DFT results

[r2SCAN] BiGaSeO6 (P-31c): electrons per atom (filled shells, Ga 4p) = 0.7, band centre from the valence band top (filled shells, Ga 4p) = -4.69 eV, electrons per atom (filled shells, Se 4p) = 1.4, band centre from the valence band top (filled shells, Se 4p) = -6.94 eV, electrons per atom (filled shells, O 2p) = 4.9, band centre from the valence band top (filled shells, O 2p) = -3.31 eV